Q: What does r2SCAN+rVV10 give for orthorhombic ordered SnSe₀.₅S₀.₅ (space group Pmn2₁)?
A: The density ρ is 5.59 g/cc, the signed distance to the hull of all other phases (positive above) is 5 meV per atom and the cohesive energy of the solid is 3.67 eV/atom.

Q: What does r2SCAN+rVV10 give for RbSbF6 (space group R-3)?
A: The density ρ is 4.35 g/cc, the signed distance to the hull of all other phases (positive above) is -271 meV per atom and the cohesive energy of the solid is 3.95 eV/atom.